Simulation summary

Task: estimate the r2SCAN+SOC result for electrons in the conduction band of tetragonal barium tin oxide (Ba3SnO5) [I4/mcm].
Answer: Seebeck coefficient (1e+18 cm⁻³ doping, 600 K) -488 μV K⁻¹, Seebeck coefficient (1e+19 cm⁻³ doping, 600 K) -293 μV K⁻¹ and Seebeck coefficient (1e+20 cm⁻³ doping, 600 K) -122 μV K⁻¹

Q: What does HSE06+SOC give for CuPtAsS2 [Cmc21]?
A: The intrinsic S at T = 300 K (DOS scattering model) is -92 μV K⁻¹, the intrinsic S at T = 600 K (DOS scattering model) is 60 μV K⁻¹ and the intrinsic S at T = 900 K (DOS scattering model) is 106 μV K⁻¹.

Task: estimate the r2SCAN+SOC result for positive charge carriers (holes) in tetragonal yttrium cadmium germanide (Y2CdGe2) [P4/mbm] (remark: The undoped crystal's own electrons and holes change the coefficient by 10 μV/K or more up to 10²¹ per cm³ at 300 K, up to 10²¹ at 600 K and up to 10²¹ at 900 K, and the second set's often at heavier doping and lower temperature too. Those values, of which some even have their sign reversed, hang on the overlap, and on giving electrons and holes the same relaxation time. r2SCAN can close a real gap. HSE06 gives these bands no gap).
Answer: Seebeck coefficient (1e+18 cm⁻³ doping, 300 K) -1 μV K⁻¹, Seebeck coefficient (1e+19 cm⁻³ doping, 300 K) -1 μV K⁻¹, Seebeck coefficient (1e+20 cm⁻³ doping, 300 K) -1 μV K⁻¹ and Seebeck coefficient (1e+21 cm⁻³ doping, 300 K) 0 μV K⁻¹

Q: What does r2SCAN+rVV10 give for orthorhombic barium lanthanum aluminum sulfide (Ba2LaAlS5) [Cmc2_1] (remark: without LO-TO splitting)?
A: The highest phonon wavenumber at q = 0 (without LO–TO splitting) is 500 1/cm.

Q: What does r2SCAN meta-GGA give for orthorhombic-I ZrO2 [Pbca]?
A: The dimensionless Fröhlich coupling strength for electrons is 2.87, the polaron binding energy for electrons is 250 meV, the polaron mass for electrons is 3.7 m_0, the Fröhlich polaron coupling constant for holes is 3.72, the hole-polaron binding energy Eb is 328 meV and the hole polaron effective mass is 7.4 m_0.

Q: What does r2SCAN meta-GGA give for C15 SrAl2?
A: The pressure dependence ∂νi/∂P of the highest-frequency vibration is 12.6 cm-1/GPa, the mode Grüneisen parameter of the highest-frequency phonon is 2.27, the min. Grüneisen γ (modes ≥ 50 cm-1) is 1.07 and the K0 is 52 GPa.

Task: estimate the r2SCAN+SOC result for Pt2NiGe [Fmmm] (remark: The undoped crystal's own electrons and holes change the coefficient by 10 μV/K or more up to 10²¹ per cm³ at 300 K, up to 10²¹ at 600 K and up to 10²¹ at 900 K, and the second set's often at heavier doping and lower temperature too. Those values, of which some even have their sign reversed, hang on the overlap, and on giving electrons and holes the same relaxation time. HSE06 gives these bands no gap).
Answer: intrinsic S at T = 300 K (DOS scattering model) -13 μV K⁻¹, intrinsic S at T = 600 K (DOS scattering model) -38 μV K⁻¹ and intrinsic S at T = 900 K (DOS scattering model) -52 μV K⁻¹

Q: What does r2SCAN meta-GGA give for rhombohedral C1 F1 O3 Rb3 [R-3c]?
A: The ε(0) is 6.8.

Q: What does HSE06+SOC give for positive charge carriers (holes) in monoclinic Ca2 O8 P2 Pd1 [C2/m] (remark: The holes are so heavy that they may hop rather than move in bands, which the calculation assumes)?
A: The Seebeck coefficient (1e+18 cm⁻³ doping, 300 K) is 772 μV K⁻¹, the Seebeck coefficient (1e+19 cm⁻³ doping, 300 K) is 574 μV K⁻¹, the Seebeck coefficient (1e+20 cm⁻³ doping, 300 K) is 375 μV K⁻¹ and the Seebeck coefficient (1e+21 cm⁻³ doping, 300 K) is 169 μV K⁻¹.

Task: estimate the HSE06+SOC result for electrons in the conduction band of ilmenite-type ZnGeO3.
Answer: (S²σ/τ)_max at T = 300 K 2.2 ×10¹⁰ W/(m K² s), (S²σ/τ)_max at T = 600 K 6.0 ×10¹⁰ W/(m K² s) and (S²σ/τ)_max at T = 900 K 11 ×10¹⁰ W/(m K² s)

Task: estimate the r2SCAN+rVV10 and HSE06 result for RuOCl2 [Immm].
Answer: position of the strongest infrared absorption band 683 1/cm, integrated IR intensity (strongest peak) 18447 km/mol, total integrated IR intensity 19169 km/mol and highest longitudinal-optic (LO) polar mode frequency 964 1/cm

Task: estimate the r2SCAN meta-GGA result for Ba2PdCuP2 [P-6m2].
Answer: high-energy cut-off of the phonon spectrum 36 meV

Task: estimate the r2SCAN+U result for low-temperature 2H-BaMnO3 (T/K = 300).
Answer: lattice thermal conductivity along the a axis 2.3 W m-1 K-1, κph ∥ b 2.3 W m-1 K-1 and κph ∥ c 33 W m-1 K-1

Task: estimate the r2SCAN and r2SCAN+rVV10 result for trigonal calcium magnesium bismuth phosphide (CaMg2BiP) [P3m1].
Answer: optical permittivity ε_opt 8.89, ε_ion 6.64, refr. index 2.98, refractive index anisotropy (Δn) 0.043, reflectance in the transparent region below the gap 0.248 and electronic part of the polarisability (αel) 21.9 Å³ per formula unit

Q: What does r2SCAN meta-GGA give for orthorhombic scandium selenide (Sc2Se3) [Fddd] (T/K = 600)?
A: The κ_lat is 2.1 W m-1 K-1, the lattice thermal conductivity κl in the absence of isotopic disorder is 2.1 W m-1 K-1, the lattice thermal conductivity of a polycrystal with 100 nm grains is 1.5 W m-1 K-1, the thermal diffusivity due to phonons is 1.2 mm²/s, the volumetric specific heat at constant volume is 1.68 MJ/(m³ K) and the heat-capacity-weighted phonon–phonon linewidth in per cent of frequency is 3.4.

Task: estimate the HSE06+SOC result for tetragonal strontium tin telluride (Sr3SnTe4) [P4/mmm].
Answer: ratio of electrical conductivity to relaxation time at 600 K without doping 0.00034 ×10¹⁸ per Ω m s and ratio of electrical conductivity to relaxation time at 900 K without doping 0.017 ×10¹⁸ per Ω m s